fibrous red phosphorus (P), C<sub>P</sub> defect, 2i site at (0.04, 0.1, 0.35), under the growth conditions most favorable for the defect by r2SCAN+rVV10 with HSE06 band edges => defect formation energy at mid-gap 1.70 eV
ZnTe (F-43m), Zn on Te's site by r2SCAN+rVV10 with HSE06 band edges => trap level E<sub>t</sub> − E<sub>v</sub> (-1/-2) 1.88 eV, trap depth E<sub>c</sub> − E<sub>t</sub> (-1/-2) 0.44 eV
LaV<sub>3</sub>O<sub>9</sub> (P2<sub>1</sub>/m, #11), La<sub>i</sub> diffusion, ion charge: 3, path: the easiest by HSE06 on a learned potential's paths => migration barrier 2.22 eV
BaRh2Si9 (C2/c), interstitial H, in the growth that favours it most by r2SCAN with HSE06 band edges => defect formation energy at mid-gap 1.07 eV
AgBO<sub>2</sub> (Cc, #9), (010) face, Ag termination above O, from the bulk band edges by r²SCAN => conduction band minimum below the vacuum level 3.30 eV
RhPSe (P2<sub>1</sub>3, #198), S<sub>Se</sub> defect, optimal growth conditions for forming the defect by r2SCAN with HSE06 band edges => defect formation energy at mid-gap 0.23 eV
Ca<sub>2</sub>Ru<sub>1.5</sub>Sb<sub>0.5</sub>O<sub>7</sub> (Fd-3m, #227), random alloy by r²SCAN => mean nearest-neighbour Ru–O distance 1.94 Å, mean nearest-neighbour Sb–O distance 1.98 Å
CaHfTi<sub>2</sub>O<sub>7</sub> (P-1, #2), Al<sub>Hf</sub> defect, Wyckoff 2i, at 0.5 0.76 0.97 in direct coordinates by HSE06 (remark: further charges may be stable) => trap level E<sub>t</sub> − E<sub>v</sub> (+3/+1) 1.27 eV, trap depth E<sub>c</sub> − E<sub>t</sub> (+3/+1) 3.36 eV, trap level E<sub>t</sub> − E<sub>v</sub> (+1/-1) 1.52 eV, trap depth E<sub>c</sub> − E<sub>t</sub> (+1/-1) 3.11 eV
Ba2SnS4 (Ama2), (100) surface, ending in half a plane of Ba over S, from the bulk band edges by r2SCAN+rVV10 => conduction band minimum below the vacuum level 1.99 eV
Ag<sub>2</sub>CdZn<sub>3</sub>Ga<sub>2</sub>S<sub>8</sub> (P1, #1), Co<sub>Zn</sub> defect, 1a (0.99, 0.5, 0.76) by r2SCAN with HSE06 band edges => trap level E<sub>t</sub> − E<sub>v</sub> (+1/0) 0.30 eV, trap depth E<sub>c</sub> − E<sub>t</sub> (+1/0) 2.37 eV, trap level E<sub>t</sub> − E<sub>v</sub> (0/-1) 2.47 eV, trap depth E<sub>c</sub> − E<sub>t</sub> (0/-1) 0.19 eV
M-type LuTaO<sub>4</sub>, F<sub>O</sub> defect, Wyckoff site 8f, x = 0.16, y = 0.29, z = 0.66 by r2SCAN with HSE06 band edges => ZPL for capture of a valence-band hole (initial charge state 0) 4.39 eV, Franck–Condon relaxation energy on hole trapping by the 0 charge state 0.99 eV, mean energy of the phonons coupled to hole capture by a centre of charge 0 73 meV, HR factor S, lower limit (h⁺ capture, charge state 0) 13.5, ΔE<sub>b</sub> (classical, nonradiative hole capture, q = 0) 2.93 eV, free-to-bound emission peak (radiative hole capture, initial q = 0) 3.40 eV
GaRuO<sub>4</sub> (P2<sub>1</sub>/c, #14), (11-1) face, O termination above GaRuO<sub>2</sub> by r²SCAN => magnetization integrated within the sphere around each topmost Ru atom 1.11 Bohr magnetons